Simulation summary

HSE06 hybrid DFT gives a nearest-neighbor In_Ga–Ca_Ga pair in wurtzite gallium nitride (charge 0, spin 1/2, about C1 symmetry, nucleus: Ga with 4 N at 1.92 to 1.98 Å, 1.98 Å from the atom with the most spin) a quadrupole coupling eQVzz/h of ⁶⁹Ga of 26.1 MHz, a field-gradient asymmetry η of 0.33, a net spin on the atom (in its Voronoi cell) of -0.005 electrons, a net s spin on the atom (in its PAW sphere) of -0.005 electrons, a net p spin on the atom (in its PAW sphere) of -0.011 electrons and a net d spin on the atom (in its PAW sphere) of 0.009 electrons.

DD-PBE0 on HSE06 geometries gives Ir on Ga's site in β-Ga2O3 (C2/m) (charge +2, spin 1, on the Ga site with 6 O at a mean 2.00 Å, about Cs symmetry, nucleus: Ga with 6 O at 1.91 to 2.11 Å, 3.13 Å from the atom with the most spin, mean of 2 alike) a quadrupole coupling eQVzz/h of ⁶⁹Ga of 14.0 MHz and a net spin on the atom (in its Voronoi cell) of -0.002 electrons.